rVV10 run on GeNb3C3Sn (Pmm2) finished: density of states within about 0.2 eV of the Fermi level = 0.502 states/eV per atom